LAK run on Si on Mo's site in a stack of monoclinic HfO2(010) between Mo(110) electrodes, electrode surface layer at interface 1, local coordination 10×Mo + 1×O, areal concentration 9.4×10¹³ cm⁻² (remark: one site in one model; only its sign was checked against measurements) finished: change in the barrier to electrons at the gate electrode (positive when the effective work function goes up) = 0.02 eV
LAK run on H_i in a supercell of m-HfO₂(010) between TiN(001) electrode slabs with an added 7.5 O per nm², 3.9 Å into the electrode, measured from interface 2, 9.4×10¹³/cm² (remark: one site in one model; only metastable here; only its sign was checked against measurements) finished: change in the barrier to electrons at the gate electrode (positive when the effective work function goes up) = -0.03 eV